At the rev-vdW-DF2 level, Mo on S's site in free-standing monolayer MoSSe (Janus 2H) (remark: such values missed their lab check) shows a transition level ε(+1/0) measured from the VBM of 0.45 eV, a donor ionization energy (+1/0) of 1.17 eV, a vacuum-referenced (+1/0) charge transition level of -5.42 eV, an acceptor ionization energy (0/-1) of 1.43 eV, a transition level ε(0/-1) measured down from the CBM of 0.18 eV and a vacuum-referenced (0/-1) charge transition level of -4.43 eV.
At the rev-vdW-DF2 level, the band of the antisymmetric C-H stretch of CH2 bonded to C and S (mixed with the antisymmetric C-H stretch of CH3 bonded to C; one mode per cell) at the reacting site after the step EtSH → SEt* + H* (EtSH dissociates at a bond to H) on pristine Co(0001) (in-plane cell area of 0.8 nm²) (remark: not checked against measurements; the product may have lower forms) shows an infrared intensity per cell for polarization perpendicular to the surface of 0.1 km/mol.
According to harmonic transition-state theory on RPBE//rev-vdW-DF2, splitting of chemisorbed Ru(C₂H₅) into a ruthenium adatom and adsorbed C₂H₅ on Ru(10-15) has a log10 k_fwd (s⁻¹) at 200 °C of 8.7, a log10 k_fwd (s⁻¹) at 300 °C of 9.5, a log10 k_fwd (s⁻¹) at 400 °C of 10.1 and a log₁₀(k_−1/s⁻¹), reverse step, per site with θ = 1 for each reacting adsorbate, T = 300 °C of 9.8.
According to harmonic transition-state theory on r²SCAN+rVV10//rev-vdW-DF2, SiHCl₂(ads) → SiCl₂(ads) + H(ads) on Ni-terminated δ-Ni₂Si(100) (axes b < a < c) (remark: the same calculation in rev-vdW-DF2 missed its lab check on barriers) has a log10 k_fwd (s⁻¹) at 200 °C of 10.5, a log10 k_fwd (s⁻¹) at 300 °C of 11.1, a log10 k_fwd (s⁻¹) at 400 °C of 11.4 and a log₁₀(k_−1/s⁻¹), reverse step, per site with θ = 1 for each reacting adsorbate, T = 300 °C of 12.9.
According to HSE06, Gd on the Ge site in zinc-blende Ge0.5Si0.5 (F-43m, cubic) (remark: not converged with the cell's size; a charge may not be stable; not checked against measurements; 4f levels left out) has a transition level ε(+1/0) measured from the VBM of 0.25 eV, a donor ionization energy (+1/0) of 0.84 eV, an acceptor ionization energy (0/-1) of 0.31 eV and a transition level ε(0/-1) measured down from the CBM of 0.78 eV.
According to CCSD(T) with measured sublimation enthalpies and rev-vdW-DF2's formation energy of the solid, the reaction TiBr4(g) + 1/2 Si2Cl6(g) + 7/2 H2(g) → TiSi(s) + 4 HBr(g) + 3 HCl(g) has a reaction enthalpy at 298 K of 4.83 eV.
At the HSE06 ΔSCF on r²SCAN geometries level, a Ga atom (neighbours O at 1.83, 1.86 and 1.96 Å; H at 1.55 Å; nearest metal Ga at 3.06 Å; 1.55 Å from the defect) at an O vacancy holding one H (charge -1; as H on metal; the missing O was bonded to 2 Ga and 1 Zn; nearest metals Ga at 2.0 Å, Ga at 2.2 Å, In at 2.6 Å, Zn at 2.6 Å and Ga at 3.3 Å) in a-InGaZnO₄ (low density, 5.24 g/cc) (remark: not checked against measurements; a learned potential made the glass; it may ionize in a larger cell; metals trap two of the electrons, and in HSE06 such forms are almost never as stable as charge +1; without the cell's charged background, about 0.2 eV higher per unit of positive charge) shows a Ga 2p core-level binding energy shift relative to the Ga average in the defect-free film of -0.41 eV.
According to transition-state theory on optB88-vdW//r²SCAN+rVV10 (no better than guessing on published processes), the initial uptake of SiH2I2 with no inhibitor on bare W(110) vs. amorphous Si₃N₄ (4.3 nm⁻² NH₂, 4.3 nm⁻² NH) (under 10 Pa of precursor) (remark: r2SCAN+rVV10 missed its lab check on sticking probabilities; first steps on ideal surfaces, not a film's selectivity; one patch of a glass that a learned potential made; the slab has a lower form; this approach missed its lab check on selectivity; uptake on W(110) may be too high) has a log10 of the uptake rate ratio of W(110) to Si₃N₄ at 250 °C of 1.0, a log10 of the uptake rate ratio of W(110) to Si₃N₄ at 400 °C of 2.1 and a log10 of the uptake rate ratio of W(110) to Si₃N₄ at 550 °C of 2.7.
According to RPBE on r²SCAN geometries, Na diffusion via vacancies in zirconium nitride (ZrN) (Fm-3m, #225) (substituting for Zr, as a complex with a vacant Zr site) (remark: the same calculation in r2SCAN missed its lab check) has an activation energy for diffusion with a frozen-in vacancy concentration of 3.62 eV.
At the HSE06+D3(BJ) level, an O dangling bond (backed by two Al) near the interface of amorphous Al₂O₃ on monolayer MoS₂ (2.1 Å into the a-Al₂O₃ from interface 2) (remark: one site in one model; this method missed its lab check) shows a trap level Et(0/-1) measured from EV of the MoS₂ monolayer of 0.22 eV.
At the r²SCAN+rVV10 level, one H2 molecule in P2O5-SiO2 glass with an atomic ratio Si:P of 8:1 (model composition Si₃₂P₄O₇₄) (at rest in the lowest-energy site of one cell, centered 3.06 Å from the nearest atom of the pristine glass, shortest contact H–O 2.70 Å) (remark: the glass is a bond-switching model) shows a highest harmonic normal-mode frequency of the gas species with the glass network fixed of 4350 cm-1, a 2nd highest harmonic frequency of the guest (host atoms fixed) of 280 cm-1, a rigid-host harmonic frequency ω of guest mode 3 (in descending order of frequency) of 270 cm-1, a 4th highest harmonic frequency of the guest (host atoms fixed) of 230 cm-1, a 5th highest harmonic frequency of the guest (host atoms fixed) of 160 cm-1 and a 6th highest harmonic frequency of the guest (host atoms fixed) of 120 cm-1.
According to HSE06 on r²SCAN geometries, zinc-blende SiC (3C, F-43m) containing 7.6×10²⁰ P atoms/cm³ in place of 1.56% of the Si atoms (periodic charge-neutral doping, pristine r2SCAN lattice constants, SOC not included) (remark: not checked against measurements) has a Fermi level relative to the conduction band minimum in the rigid-band model of the undoped host with the same number of electrons of 0.431 eV and a density of states at EF with the host bands unperturbed and EF shifted to give the same electron concentration of 2.8e+21 per eV per cm³.